## rutile TiO2 (space group P42/mnm), Ni on Ti's site, net spin 2 μB at charge +2 and 1 μB at charge +1
DD-r²SCAN results
remark: the same atoms are lower as another defect; the spin is unsure; one charge is never the lowest (negative U); depends on the cell's size; from an extrapolated curve; such barriers missed their lab check, and real ones can be far lower
Eb,n (classical, CC diagram, q = +2 before capture): 1.22 eV
activation barrier for capture of an electron at charge +2, Marcus model: 0.92 eV

## β-Si₃N₄ (space group P6₃/m), vacancy–H defect pair (V_{N}–Hᵢ), N site with Si coordination number 3 and average bond distance 1.74 Å, supercell moment 0 μB for charge -2, 1 μB for charge -3
r2SCAN results
remark: such barriers missed their lab check, and real ones can be far lower
Eb,n (classical, CC diagram, q = -2 before capture): 0.24 eV
activation barrier for capture of an electron at charge -2, Marcus model: 0.23 eV

## GaN, Ge–vacancy defect pair (GeGa–VGa), M_tot = 1 μ_B at q = -1, M_tot = 0 μ_B at q = -2
HSE06 results
remark: from an extrapolated curve; such barriers missed their lab check, and real ones can be far lower
classical activation energy for hole capture at charge -2, from the CC diagram: 1.20 eV

## monoclinic ZrO₂ (space group P2₁/c), Ti replacing Zr (TiZr), M_tot = 1 μ_B at q = -1, M_tot = 2 μ_B at q = -2
DD-r²SCAN results
remark: from an extrapolated curve; such barriers missed their lab check, and real ones can be far lower
Eb,n (classical, CC diagram, q = -1 before capture): 0.02 eV
activation barrier for capture of an electron at charge -1, Marcus model: 0.03 eV

## 3C-SiC (space group F-43m), Ga on Si's site, net spin 1 μB at charge 0 and 0 μB at charge -1
HISS results
remark: such barriers missed their lab check, and real ones can be far lower
Eb,n (classical, CC diagram, q = 0 before capture): 0.97 eV

## Si₂N₂O (space group Cmc2₁), Co replacing Si (CoSi), M_tot = 6 μ_B at q = +1, M_tot = 5 μ_B at q = 0
DD-r²SCAN results
remark: from an extrapolated curve; such barriers missed their lab check, and real ones can be far lower
classical activation energy for hole capture at charge 0, from the CC diagram: 0.03 eV

## ZnO, As replacing O (AsO), M_tot = 1 μ_B at q = 0, M_tot = 0 μ_B at q = -1
DD-r²SCAN results
remark: from an extrapolated curve; such barriers missed their lab check, and real ones can be far lower
classical activation energy for hole capture at charge -1, from the CC diagram: 1.28 eV

## GaAs, Ga-on-As antisite defect (GaAs), M_tot = 1 μ_B at q = -1, M_tot = 0 μ_B at q = -2
HSE06 results
remark: such barriers missed their lab check, and real ones can be far lower
Eb,n (classical, CC diagram, q = -1 before capture): 0.10 eV
activation barrier for capture of an electron at charge -1, Marcus model: 0.16 eV
Marcus barrier height for hole trapping at the defect with charge -2: 0.30 eV

## MgO (space group Fm-3m), Pd on Mg's site, net spin 1 μB at charge +1 and 2 μB at charge 0
DD-r²SCAN results
remark: the carrier changes its orbital on the way; such barriers missed their lab check, and real ones can be far lower
Eb,n (classical, CC diagram, q = +1 before capture): 2.16 eV
Marcus barrier height for hole trapping at the defect with charge 0: 0.26 eV

## C (space group Fd3̄m), vacancy–H defect pair (V_{C}–Hᵢ), M_tot = 0 μ_B at q = +1, M_tot = 1 μ_B at q = 0
HISS results
remark: may be a broken-symmetry spin state; from an extrapolated curve; such barriers missed their lab check, and real ones can be far lower
classical activation energy for hole capture at charge 0, from the CC diagram: 0.20 eV

## AlN, C–vacancy defect pair (CN–VAl), spin state with total moment 0 μB for defect charge 0 and 1 μB for defect charge -1, metastable form of the defect at charge 0
HISS results
remark: one charge is never the lowest (negative U); the same atoms are lower as another defect; a lower electronic state was found; such barriers missed their lab check, and real ones can be far lower
classical activation energy for hole capture at charge -1, from the CC diagram: 0.01 eV
Marcus barrier height for hole trapping at the defect with charge -1: 0.02 eV

## β-Ga2O3 (space group C2/m), Ir on Ga's site, on the Ga site with 6 O neighbours at a mean 2.00 Å, net spin 1 μB at charge +1 and 0 μB at charge 0
HSE06 results
remark: the host also self-traps holes; such barriers missed their lab check, and real ones can be far lower
classical activation energy for hole capture at charge 0, from the CC diagram: 0.78 eV
Marcus barrier height for hole trapping at the defect with charge 0: 0.75 eV